## CaNb3O6 [P-62m]
r²SCAN results
mass density: 5.11 g cm⁻³
ΔE vs. competing phases: 68 meV per atom
E_coh per atom: 6.67 eV per atom
D(E_F): 0.30 per eV per atom

## LiCoFe4O8 [R3m]
r²SCAN results
mass density: 5.05 g cm⁻³
E_coh per atom: 4.86 eV per atom